Calculated properties

Task: estimate the transition-state theory on HSE06-D3(BJ)//r2SCAN+rVV10 result for SnCl4 adsorbed on amorphous SiO2 after drying, with exposed, strained Si and a free OH coverage of 1.4 per nm² (cell footprint 1.45 nm²) (remark: not checked against measurements; one patch of a glass that a learned potential made; the slab has a lower form).
Answer: Arrhenius activation energy of molecular desorption (250 °C) 0.85 eV, log10 of the rate constant of molecular desorption in s⁻¹ (150 °C) 6.8, log10 of the rate constant of molecular desorption in s⁻¹ (250 °C) 8.7, log10 of the rate constant of molecular desorption in s⁻¹ (350 °C) 10.0 and log10 of the rate constant of molecular desorption in s⁻¹ (450 °C) 10.9

Q: What does transition-state theory on r2SCAN+rVV10 give for MoCl5 adsorbed on a full inhibitor layer of butylphosphonic acid (bound by BuPO3H2 → PC4H10O3* + ½ H2; 5.4 per nm²), less one molecule per cell, on bare W(110) surface (cell footprint 1.48 nm²) (remark: not checked against measurements; the adsorbed precursor is ionized, so this holds only at about one per cell; the reference layer relaxed to a lower form; with estimated vibrations)?
A: The Arrhenius activation energy of molecular desorption (400 °C) is 2.51 eV, the log10 of the prefactor of molecular desorption in s⁻¹ (400 °C) is 16.8, the log10 of the rate constant of molecular desorption in s⁻¹ (250 °C) is -7.4, the log10 of the rate constant of molecular desorption in s⁻¹ (400 °C) is -2.0 and the log10 of the rate constant of molecular desorption in s⁻¹ (550 °C) is 1.4.